Calculated properties

Calculations on orthorhombic SrNiSO₂ (Cmcm, orthorhombic) with DFT-r2SCAN yield a volume per atom of 15.1 Å³ per atom.
With N12, we obtain for the (101) surface plane of tetragonal SrMgZn (P4/nmm, tetragonal) (7.9 Å film) an electronic DOS in a window of about ±0.2 eV centered on the Fermi energy of 0.787 states/eV per atom.
Calculations on S substituting for O in Sc2ZnO4 (Fd-3m) (3.12% S) with DFT-HSE06 yield a calculated maximum bandgap in the neighbourhood of the Fermi energy of 4.029 eV and a calculated HOMO-LUMO energy gap ΔEHL of 4.029 eV.
Calculations on a neutral indium monovacancy (site 1 of 3) in monoclinic ordered In₀.₇₅Ga₀.₂₅As (Pm, monoclinic) (32-atom cell, from the pure elements) with SevenNet-l3i5 (machine-learned potential) yield a defect formation enthalpy ΔHf of 1.92 eV.
With DFT-PBEsol, we obtain for Ag4Ga3 (Fmm2) an electronic DOS in a window of about ±0.4 eV centered on the Fermi energy of 0.340 states/eV per atom.
With r²SCAN+SOC, we obtain for hexagonal ScTiIr (P6̄2m, hexagonal) a formation enthalpy of -0.83 eV/atom.
Calculations on vanadium incorporated on the tantalum sublattice in hexagonal TaNi₃ (P6₃/mmc, hexagonal) (1 in 6) with optB88-vdW (remark: doubtful: it includes the strain energy of another functional's geometry) yield a substitution energy of 0.56 eV.
With WC, we obtain for the (10-10) surface of LaPdSn (P-62m) (19.7 Å film) a vacuum work function of 2.77 eV.
With HSEsol, we obtain for RaPo (Fm-3m) a calculated maximum bandgap in the neighbourhood of the Fermi energy of 2.041 eV and a calculated HOMO-LUMO energy gap ΔEHL of 2.041 eV.
With PET-OMat-S (machine-learned potential), we obtain for tetragonal CuGaAl (P4/nmm, tetragonal) (remark: without LO-TO splitting) a highest phonon wavenumber at q = 0 (without LO–TO splitting) of 295 cm^-1.
Calculations on monoclinic AuCuF₆ (P2₁/c, monoclinic) with HISS yield a calculated Eg^dir of 0.734 eV.
With r²SCAN+rVV10, we obtain for the (100) surface plane of monoclinic Co₈Pt₃ (C2/m, monoclinic) (7.8 Å film) an electronic DOS in a window of about ±0.2 eV centered on the Fermi energy of 0.758 states/eV per atom, a spin polarization near the Fermi level of -66.68 % and a maximum spin magnetic moment on a single atom of 2.195 μB.
Calculations on zinc incorporated on the tantalum sublattice in α-tantalum hemicarbide (P3̄m1, trigonal) (1 in 18) with DFT-r2SCAN yield a substitution energy of 3.07 eV.
With PET-OMat-S (machine-learned potential), we obtain for the (100) surface plane of tetragonal SrGaAlS₄ (P4/nbm, tetragonal) (11.0 Å film) a γ_surf of 0.20 J m⁻².
Calculations on the (101) surface of Cu2ZnBr4 (I-42m) (5.0 Å film) with DFT (LDA) (remark: doubtful: it includes the strain energy of another functional's geometry) yield a γ_surf of 0.24 J m⁻².
With PET-OMat-S (machine-learned potential), we obtain for tetragonal CaAl₂Te₄ (P4/nbm, tetragonal) a Voigt–Reuss–Hill shear modulus of 11.94 GPa, a Young's modulus E in the Hill approximation of 30.89 GPa, a second-order elastic constant C11 of 31.20 GPa, a second-order elastic constant C12 of 24.66 GPa, a second-order elastic constant C13 of 12.10 GPa and a second-order elastic constant C33 of 69.03 GPa.